CrPSe3 (space group R-3) by r2SCAN+rVV10 => volume per atom 22 A^3/atom
Ba3CdS4 (space group I-43m) by DFT-PBE => E_form -1.6 eV per atom
PdAlS2 (space group P21/m) by DFT (r2SCAN) => density 4.41 g/cc, decomposition energy ΔEd (compound minus competing phases) 178 meV/atom, cohesive energy (E_coh) 4.14 eV per atom, Fermi-level density of states 0.31 per eV per atom
MnSbSe2I (space group C2/m) by r2SCAN+rVV10 => largest site-resolved magnetic moment 4.43 μ_B, spontaneous magnetization 0.00 T, energy gain of the FM state over the most stable alternative spin configuration -23 meV per magnetic atom
K4MgTe3O12 (space group R-3m) by hybrid DFT (HSE06) => computed direct gap Eg^dir 3.56 eV
K2SiH6 (space group P-3m1) by hybrid DFT (HSE06) => computed energy gap 2.8 eV
Ra2P2PoS5 (space group P-1) by r2SCAN+D4 => computed energy gap 2.0 eV
Rb2SbBrCl4 (space group P1) by G0W0 from r2SCAN => computed smallest vertical QP gap minus fundamental QP gap (G₀W₀ without e–h interaction) 0.21 eV
Mn3Ni8Al5 (space group Pm-3m) by DFT (r2SCAN) => E_form -0.5 eV per atom
Cs3Tl2Cl5 (space group Cmmm) by r2SCAN+rVV10 => volume per atom 31 A^3/atom
Cs2NiO2 (space group R-3m) by DFT (r2SCAN) => density 3.69 g/cc, decomposition energy ΔEd (compound minus competing phases) 42 meV/atom, cohesive energy (E_coh) 3.60 eV per atom
MgCoGe (space group P4/nmm), double counting: fixed, kelvin: 600 by PBEsol+DMFT at 600 K with a fixed double counting => proportion of states on the magnetic ions at the poorer edge of the DMFT band gap, defined as 0 if the gap is absent or set by a broad band 0.0 %
KNaAl2S4 (space group P21) by hybrid DFT (HSE06) => computed direct gap Eg^dir 4.73 eV
HoNiGe3 (space group Cmmm) by DFT (r2SCAN) => −ΔE_rxn for O2 uptake 9.83 eV per molecule, gravimetric O2 uptake in the first step 2.7 %
TlBiTe2 (space group R-3m) by DFT-PBE => density 7.64 g/cc, decomposition energy ΔEd (compound minus competing phases) -43 meV/atom, cohesive energy (E_coh) 2.65 eV per atom; vs measured: density 8.06 g/cm³ (rhombohedral, experimental density)
TiFe4Si3 (space group Im-3m) by DFT (r2SCAN) => E_form -0.4 eV per atom